{"compound": "GeC4Si3", "space_group": "P3m1", "method": "GW (G₀W₀@PBE)", "theoretical smallest direct gap [eV]": 3.567}
{"compound": "yttrium nickel germanide (YNi2Ge2)", "space_group": "I4/mmm, #139", "method": "r2SCAN", "remark": "without LO-TO splitting", "maximum zone-center phonon frequency (no LO-TO splitting) [cm-1]": 259}
{"compound": "hexagonal GST-225", "system": "[11-20] axis strained by +2%, remaining dimensions unchanged", "method": "r2SCAN", "remark": "doubtful: the gap is so narrow that the bands may be inverted", "reciprocal of the direction-averaged inverse hole effective mass [m0]": 0.045}
{"compound": "intermetallic PtFeCoNi", "space_group": "Pmm2, #25", "method": "PBEsol", "electronic DOS in a window of about ±0.2 eV centered on the Fermi energy [states/eV per atom]": 1.024, "mean magnitude of the group velocity on the Fermi surface [10⁵ m/s]": 2.756, "spin polarization P close to the Fermi level [%]": -59.90, "largest local spin magnetic moment μ_spin [Bohr magnetons]": 2.743, "intraband plasma frequency ωp (isotropic average) [eV]": 5.617, "directionally averaged resistivity–mean free path product [10⁻¹⁶ Ω m²]": 7.208}